Simulation summary

Calculations on Ti₃Ge (Pm3̄n) with LDA (remark: without LO-TO splitting) yield a maximum zone-center phonon frequency (no LO-TO splitting) of 324 cm-1.

Calculations on Sr₂AgAuO₄ (C2/m) with CAM-B3LYP (remark: without LO-TO splitting) yield a maximum zone-center phonon frequency (no LO-TO splitting) of 611 cm-1.